First-principles data

When Ti(0001) on top of YF3(010) is calculated with r2SCAN+rVV10, the interlayer distance at the interface is 1.66 Å.
We ran r2SCAN+rVV10 on Ru(0001) on top of CaSnO3(001) and found that its interlayer distance at the interface is 1.36 Å.
When TiN(001) on ZnO(10−10) (wurtzite structure) is calculated with r2SCAN+rVV10, the interlayer distance at the interface is 2.12 Å.
When Ni(001) on top of WO3(−101) is calculated with r2SCAN+rVV10, the interlayer distance at the interface is 1.46 Å.